We ran ωB97X-D3(BJ) on gaseous WH(O)2Cl and found that its electric dipole magnitude is 2.14 D. When gaseous AuCl(N2) is calculated with PBE0-D3(BJ), the dipole moment of the molecule, μ is 4.24 D, the highest occupied molecular orbital (HOMO) energy is -8.06 eV, the calculated ε_LUMO − ε_HOMO is 5.79 eV, the ZPE is 24.4 kJ/mol, the molar entropy under standard conditions of pressure, 298 K is 302 J/(mol K) and the harmonic IR peak position of the most intense band is 2417 cm^-1. We ran rev-vdW-DF2 on gaseous Mo2Cl10 (from the crystal with space group Pnma, 4 formula units per primitive cell) and found that its magnitude of the molecular dipole is 0.00 D, its lowest harmonic vibrational frequency is 39 cm^-1 and its average Mo–Cl bond length is 2.356 Å. We ran scalar-relativistic r²SCAN on an isolated neutral Be–Cu atom pair (most stable electronic state found, plus sign indicates excess positive charge on the Cu side) and found that its net electric dipole at a pair distance of 1.4 Å is 0.73 D, its net electric dipole at a pair distance of 1.5 Å is 0.77 D, its net electric dipole at a pair distance of 1.6 Å is 0.79 D and its net electric dipole at a pair distance of 1.8 Å is 0.73 D.